Simulation summary

| Formula | System | Functional | Remark | Average length of the bonds undergoing the stretching vibration [Å] | Cartesian harmonic force constant k coupling the two atoms along their bond [eV/Å²] |
|---|---|---|---|---|---|
| hydrogen-terminated silicon (100)-(2×1) with one hydrogen atom at each end of every dimer | band of the symmetric C-H stretch of CH3 bonded to N (4 modes per cell) at the reacting site after the step Si-H* + HfCp(NMe2)3 → Si-Hf(C5H5)(NMe2)2* + HNMe2, cell covering 1.2 square nanometres | r²SCAN+rVV10 | the product may have lower forms | 1.101 | 27.5 |